crystal; space group; case; experiment; functional; remark; result
pyrite-type RuS2; Pa-3; at 3 GPa; RuS2 (Pa-3) at ambient pressure: band gap = 1.4 eV; r2SCAN; -; calculated Eg 0.9 eV
Mg2Pd3Sb; P-3m1, no. 164; +2.4% biaxial strain parallel to (0001), zero out-of-plane strain; -; PET-MAD-S 1.6 (machine-learned potential); -; "strain energy per atom 12.62 meV/atom; avg. in-plane stress (+ = tension) 4.771 GPa"
GaAl2BP4; R3m, no. 160; +2.4% biaxial strain parallel to (0001), zero out-of-plane strain; -; GFN1-xTB (tight binding); -; "strain energy per atom 12.90 meV/atom; avg. in-plane stress (+ = tension) 4.189 GPa"
Al2In; Pmmn, no. 59; -; -; PBEsol; -; "electronic density of states near the Fermi level (within about 0.2 eV) 0.457 states/eV per atom; Drude ħω_p (rms average over x, y and z) 10.49 eV; product of resistivity and electron mean free path, averaged over directions 6.389 10⁻¹⁶ Ω m²"
MgZnSeTe; Cc, no. 9; -; -; LDA+U; -; harmonic average of the effective mass of holes over crystal directions 0.362 mₑ
Mn4Co3Ni; P4/mmm, no. 123; -; -; LDA (VWN); -; net magnetization 2.1 μB/atom
LuAgSSe; R-3m, no. 166; -; -; r2SCAN; -; harmonic average of the effective mass of holes over crystal directions 0.969 mₑ
ScYO3; R-3, no. 148; -; -; PET-MAD-S 1.6 (machine-learned potential); -; volume 13 Å3/atom
Ti2PdN; R3m, no. 160; -; -; PET-OMAD-S (machine-learned potential); -; lowest optical phonon frequency at Γ (imaginary shown as negative) 102.5 cm⁻¹
SrCaAgAs; F-43m, no. 216; -; -; MACE-MPA-0 (machine-learned potential); -; "Hill-averaged shear modulus GH 13.35 GPa; Hill Young's modulus EH 35.11 GPa; C11 64.98 GPa; C12 14.92 GPa; C44 8.52 GPa; Poisson's ratio (Hill) 0.315"
NbFeNiIn; Imm2; -; -; MS-B86bl; -; net magnetization 0.5 μB/atom
Mg2CdZnSe3S; Amm2, no. 38; -; -; HSE06; -; volume 25 Å3/atom
CaCuSb; P6_3/mmc, no. 194; -; -; HSE06; -; formation energy from the elements -0.8 eV atom⁻¹
luzonite-type In0.25Ga0.75N; -; -; -; PBEsol; -; "polycrystalline longitudinal sound velocity 6.709 km/s; vt (polycrystal) 3.698 km/s; elastic Debye temperature θD 531.3 K"
NiAl2; Fm-3m; -; -; PBEsol; -; electrical resistivity at 300 K 5 micro-ohm cm
SO3; P2_1/c, no. 14; -; -; optB88-vdW; -; calculated Eg 4.9 eV
InGa3AsBi3; R3m, no. 160; lattice fixed to that of InGa3AsSb3; -; PBEsol; -; lowest optical phonon frequency at Γ (imaginary shown as negative) 11.65 cm⁻¹
AgCd2GaS4; I-42m, no. 121; -; -; PBEsol; -; lowest optical phonon frequency at Γ (imaginary shown as negative) 41.39 cm⁻¹
Ag2HgSnS4; I-42m; +1% uniaxial strain along [001]; -; HISS; -; volume 25 Å3/atom
YScP2; R-3m, no. 166; -; -; PBEsol; -; calculated Eg 0.0 eV
CaGe2O5; P-1, no. 2; biaxially strained by +2% in the (100) plane; -; r2SCAN; doubtful: two programs disagree under PBEsol; strain energy per atom 8.433 meV/atom
CoPt8; I4/mmm; +0.75% biaxial strain in the (001) plane; -; TM; -; net magnetization 0.4 μB/atom
Nb3VC2Si2; Pm; -; -; r2SCAN+D3(BJ); -; volume 13 Å3/atom
CdGePAs; R3m; -; -; PBEsol; without LO-TO splitting; top zone-centre optical mode 364 cm⁻¹